Calculated properties

formula  symmetry  system  functional  result
GeTeSe<sub>4</sub>  #1  -  r2SCAN+rVV10  formation energy -0.13 eV per atom
nickel iron oxide NiFe<sub>2</sub>O<sub>4</sub>  #24  transition: Curie  HSE06 fit to orders  Curie-Weiss temperature by the fit to orders in HSE06 -916 K